Calculated properties

Crystal; Case; Functional; Remark; ¹⁷O quadrupole coupling C_Q (eQV_zz/h) [MHz]; η (EFG)
InGaZnO4 (amorphous, low density, 5.53 g/cm³); "O atom (bonded to 3 In and 1 Ga; 2.68 Å from the defect) at interstitial H (charge -1; as H on metal; nearest metals In at 2.0 Å, In at 2.0 Å, Zn at 2.4 Å, Zn at 2.9 Å and In at 3.1 Å)"; DFT (r2SCAN); "such values missed their lab check; a learned potential made the glass; usually not the lowest form at this charge"; -2.33; 0.29